DFT results

monoclinic WMo₁₀ in #12 by HSE06 hybrid DFT → formation energy 0.00 eV per atom
trigonal In₂AlP₂As in #156, +1.6% biaxial strain in the (0001) plane by r2SCAN meta-GGA → volume 25.3 Å³ per atom
tetragonal Sr₂SiO₄ in #139 by HSE06 hybrid DFT → calculated smallest direct gap 6.238 eV
orthorhombic Mn₂Al₃Ga₃ in #21, +2.4% biaxial strain in the (001) plane by PET-OMat-S (machine-learned potential) → energy relative to the unstrained cell 10.13 meV/atom, mean in-plane stress, positive in tension 4.436 GPa
trigonal Ga₂TeSe in #164, P-3m1 order with 0% unlike pairs by HSE06+D3 → density 5.166 g/cm³, mean distance to the nearest neighbour 2.505 Å
orthorhombic CaS₂ in #33 by HSE06 hybrid DFT → volume 22.8 Å³ per atom
hexagonal Ti₃Ni₁₃ in #187 by DFT (PBEsol) → density of states within about 0.4 eV of the Fermi level 1.093 states/eV per atom, spin polarisation near the Fermi level -19.30 %, largest spin moment on one atom 0.549 μB
orthorhombic POCl₃ in #31 by HSE06+BSE → binding energy of the lowest direct exciton 3.201 eV, energy of the lowest bright exciton 4.543 eV, refractive index at 589 nm with excitons 1.635
tetragonal BaSrCa₂Te₈ in #89 by PBEsol+D3 (remark: doubtful: it includes the strain energy of another functional's geometry) → formation energy -1.15 eV per atom
hexagonal InAl₃S₄ in #186, +3% biaxial strain in the (0001) plane by r²SCAN+D3(BJ) → volume 23.6 Å³ per atom
tetragonal NbAg in #129 by DFT (PBEsol) → density of states within about 0.2 eV of the Fermi level 0.806 states/eV per atom, mean Fermi velocity 3.878 10⁵ m/s, shear modulus (Hill average) 50.69 GPa, Young's modulus (Hill average) 136.8 GPa, elastic constant C11 190.1 GPa, elastic constant C12 165.2 GPa
orthorhombic GeH₃Cl in #36, on the lattice of SiH3Cl by vdW-DF (remark: doubtful) → hole mass (harmonic mean over directions) 1.633 m_e